DFT results

MoNiSi in F-43m, (110) surface, 9.8 Å film / PBEsol / work function: 4.84 eV
GeSb2Te4 in R-3m, (10-11) surface, 7.3 Å film / PW91 / work function: 4.55 eV
(110)-oriented α-WB surface, d_slab = 4.4 Å / PBE / work function: 4.66 eV
ordered In0.25Al0.75, (0001)-cut slab, roughly 8 Å in thickness, outermost In sites occupied by Cd / PBE (remark: doubtful) / work function: 3.88 eV
(001)-oriented CrSb2 surface in Pnnm, d_slab = 7.9 Å / PBEsol / work function: 4.33 eV
(111)-oriented Cu3Au-type PtNi3 surface, d_slab = 8.3 Å / PBEsol / work function: 5.35 eV
(100)-oriented AgSi4 surface in Fmmm, d_slab = 7.4 Å / PBEsol / work function: 4.41 eV
Y3Ru in Pnma, (010) surface, 13.6 Å film / rev-vdW-DF2 / work function: 2.95 eV
Ni2ZnGa, (110) film, about 8 Å thick, with Si for the outermost Ga / PBEsol / work function: 4.87 eV
ordered Hf0.5Zr0.5SeTe in Pm, 2D sheet, 3 ML / PBE+D3(BJ) (remark: doubtful) / work function: 4.82 eV
Co2CaAs2, (101)-cut slab, approximately 11 Å thick, indexed in the ordered unit cell, with Sb on the outermost As sites / PBE (remark: doubtful: the cell isn't fully relaxed) / work function: 4.32 eV
NiPdSi2 in P21, (100) surface, 4.5 Å film / PBEsol / work function: 4.81 eV
(0001)-oriented CrW4 surface in R-3m, d_slab = 9.0 Å / r2SCAN+rVV10 / work function: 4.28 eV
(001)-oriented TiLiO2 surface in I4_1/amd, d_slab = 4.2 Å / LDA (remark: doubtful) / work function: 2.70 eV
SnZnO3, (001)-cut slab, roughly 12 Å in thickness, outermost O sites occupied by Se / PBE (remark: doubtful) / work function: 4.81 eV
(100)-oriented NbTiGeSi3 surface in C2, d_slab = 4.2 Å / PBEsol / work function: 4.47 eV
NaMoSO in R3m, (11-20) surface, 6.1 Å film / PBEsol / work function: 3.10 eV
Al2Ti, (001)-cut slab, roughly 12 Å in thickness, outermost Al sites occupied by Ge / PBE / work function: 3.65 eV
CrB-type SrSi in Cmcm, (001) surface, 10.1 Å film / PBE / work function: 2.89 eV
BeTa2 in I4/mcm, (101) surface, 5.6 Å film / PBEsol / work function: 4.21 eV
(100)-oriented GaTiSb surface in Fdd2, d_slab = 4.0 Å / rev-vdW-DF2 / work function: 4.54 eV
TiS2 in P-3m1, 2D sheet, 3 ML / PBE+D3(BJ) / work function: 5.83 eV
CuO in P42/mmc, (101) surface, 7.7 Å film / PBEsol / work function: 5.55 eV; vs measured: CuO (C2/c): work function = 5.34 eV (photoelectric threshold of semiconductor, surface possibly not fully clean)
WTa, (100)-cut slab, roughly 11 Å in thickness, outermost Ta sites occupied by Mo / LDA / work function: 4.38 eV
(110)-oriented body-centered tetragonal Sn surface in I4/mmm, d_slab = 5.0 Å / PBE / work function: 4.18 eV; vs measured: Sn (A5, I41/amd): work function = 4.31 eV (photoelectric)
(110)-oriented delta-TiH2 surface in Fm-3m, d_slab = 6.2 Å / RPBE / work function: 2.49 eV
(001)-oriented WGeSi surface in Cmcm, d_slab = 11.5 Å / LDA / work function: 4.61 eV
HfTiSi2 in P21/m, (010) surface, 7.4 Å film / PBE / work function: 3.85 eV
(100)-oriented NbAs2 surface in C2/m, d_slab = 4.1 Å / PBEsol / work function: 5.04 eV
(110)-oriented Zr2HfN3 surface in I4/mmm, d_slab = 6.9 Å / LDA / work function: 2.46 eV
(001)-oriented body-centered cubic Nb surface, d_slab = 19.6 Å / MS2 / work function: 3.69 eV; vs measured: work function = 4.02 eV (bcc, single crystal, (001) face)
(11-20)-oriented Mo3CrC2N2 surface in P-6m2, d_slab = 7.1 Å / PBEsol (remark: doubtful) / work function: 4.11 eV